Calculated properties

[DFT (LDA)] wurtzite AlN in which Be replaces 8.33% of the cations and O replaces 8.33% of the anions, fully relaxed, single Al₄₄Be₄N₄₄O₄ SQS, single domain (remark: the same calculation in r2SCAN+rVV10 missed its lab check): piezoelectric coefficient d33 = 6.2 pm/V, piezoelectric coefficient d31 = -2.0 pm/V, piezoelectric coefficient d15 = -2.3 pm/V, clamped-film piezoelectric coefficient d33,f along c = 5.07 pm/V
[DFT-r2SCAN] NiSi₂ (space group Fm3̄m, #225), B–vacancy pair moving on the Si sublattice, path: the lowest for long-range travel (remark: not checked against measurements): E_m = 1.60 eV, pressure derivative of the migration barrier, dE_m/dP = -1.5 Å3, strain derivative of the migration barrier for biaxial strain in the (001) plane (tensile positive), minimum over orientations = 8 meV/%, dE_m/dε for in-plane biaxial strain, (001) plane (ε > 0 in tension, max. over orientations) = 12 meV/%, lower limit over orientations of the slope of hopping barrier versus tensile strain, uniaxial loading along [100] = 1 meV/%, max. dE_m/dε over orientations (uniaxial stress ∥ [100], tensile ε > 0) = 3 meV/%
[ωB97M-V/C-PCM//B3LYP-D4 with no outer waters] formation of the neutral complex [Ca(HPO₄)(H₂O)₇] from [Ca(H₂O)₉]²⁺ and HPO₄²⁻ with release of 2 H₂O in aqueous solution, ligand, in any protonation state: phosphate (remark: the same calculation in ωB97M-V/SMD missed its lab check): base-10 logarithm of the binding constant K at 25 °C = 17.6
[r2SCAN+rVV10] Sc,Nb-codoped polar orthorhombic ZrO₂ (Pca2₁) with 6.25% Sc and 6.25% Nb on the cation sites, zero stress, one Zr₂₈Sc₂Nb₂O₆₄ SQS supercell, coherent switching, oxygen moving across the cation planes, Pbcm pathway: saddle-point volume per cation site = 32.83 Å3, theoretical band gap (at the transition state) = 3.73 eV
[ωB97M-V//ωB97X-D3(BJ)] the gas-phase ligand exchange RhCl(CO)2 + SiH(CH3)3 → RhH(CO)2 + SiCl(CH3)3 (remark: not checked against measurements): enthalpy of reaction at 298 K = -35.4 kJ/mol, Gibbs free energy of reaction at 100 °C and 1 bar = -38.3 kJ/mol, Gibbs free energy of reaction at 200 °C and 1 bar = -39.3 kJ/mol, Gibbs free energy of reaction at 300 °C and 1 bar = -40.5 kJ/mol, Gibbs free energy of reaction at 400 °C and 1 bar = -41.7 kJ/mol
[HSE06 on r2SCAN+rVV10 geometries] antipolar orthorhombic (Pbca) ZrO₂ doped with 12.5 cat.% Y, charge-compensated by oxygen vacancies on 3.12% of the O sites, cell and ions relaxed to zero stress, single Zr₂₈Y₄O₆₂ SQS cell (remark: not checked against measurements; a more distorted form of the stress-free polar phase is lower): energy relative to the polar orthorhombic Pca2_1 phase = -13.3 meV per formula unit
[DFT-r2SCAN] amorphous oxide of gallium and zinc, metal atomic ratio 1:2 (remark: a learned potential made the glass): average Bader net atomic charge of Ga = 1.94 e, average Bader net atomic charge of Zn = 1.31 e, average Bader net atomic charge of O = -1.30 e
[HSE06 ΔSCF on r2SCAN+rVV10 geometries] clean amorphous InGaZnO₄, Cl atom (in Cl3Si; bonded to Si; one of 2 alike) of reacted SiCl4 (split into Cl3Si (on O and Zn) and Cl (on Ga)), at a coverage of 0.86/nm² (remark: not checked against measurements; one small patch, and a learned potential made the glass; other products may be lower): ΔE_B(Cl 2p3/2) relative to Si-bonded Cl in SiCl₄ gas = -0.80 eV